First-principles data

Formula	Space group	Functional	Result
TiMo5	C2/m	DFT-r2SCAN	C44 92.2 GPa; C55 95.9 GPa; C66 135 GPa; C15 -18.8 GPa; C25 -18.5 GPa; C35 27.9 GPa
Pr2Ta2O7Cl2	C2/m	DFT-r2SCAN	C11 190 GPa; C12 68.7 GPa; C13 112 GPa; C22 332 GPa; C23 92.1 GPa; C33 239 GPa
SrMn(CO3)2	R-3	r2SCAN+U	C15 -12.3 GPa
BaY2Ag3	P4/mmm	DFT-r2SCAN	C11 69.5 GPa; C12 43.8 GPa; C13 36.9 GPa; C33 87.0 GPa; C44 18.5 GPa; C66 30.5 GPa